We ran optB88-vdW on a thin (100)-oriented layer of IrSiZr (about 13 Å thick) and found that its density of states within about 0.2 eV of the Fermi level is 0.668 states/eV per atom. When trigonal Po$_3$Ra$_2$Sr (P$\bar{3}$m1) is calculated with PET-MAD-S 1.6 (machine-learned potential), the elastic constant C44 is 25.83 GPa, the Poisson's ratio (Hill average) is 0.244, the longitudinal speed of sound in a polycrystal is 2.819 km/s, the transverse speed of sound in a polycrystal is 1.640 km/s and the elastic Debye temperature is 151.2 K.